## amorphous In-Ga-Zn-O (In:Ga:Zn = 1:3:2), O atom (bonded to 2 Ga and 1 Zn; 2.81 Å from the defect) at interstitial H (charge -1; as H on metal; nearest metals Ga at 1.6 Å, Zn at 2.3 Å, Zn at 2.4 Å, Ga at 2.7 Å and Zn at 3.1 Å)
r²SCAN results
remark: not checked against measurements; a learned potential made the glass; usually not the lowest form at this charge; without the cell's charged background, about 0.2 eV higher per unit of positive charge; with the core hole its sign may differ
initial-state contribution to the O 1s binding energy shift from the average over O atoms in the defect-free film: -0.11 eV
initial-state O 1s core-level shift (CLS) from the same atom's binding energy in the pristine structure: -0.24 eV

## polar orthorhombic HfO2 [Pca21, no. 29], N_{O}-Sc_{Hf} complex, most favourable atomic arrangement for each defect charge
r²SCAN results
remark: the supercell may bias an open shell's anisotropy; not checked against measurements
algebraically smallest eigenvalue of Pij, the elastic dipole tensor, in the +1 charge state with EF at the valence-band edge (positive if the crystal expands): -0.1 eV
intermediate principal value of the force dipole tensor (elastic dipole, positive for dilation of the crystal) in the +1 charge state, EF at the valence band top: 6.6 eV
largest elastic dipole eigenvalue at charge +1, Fermi energy at the valence-band maximum (positive if the lattice expands): 12.5 eV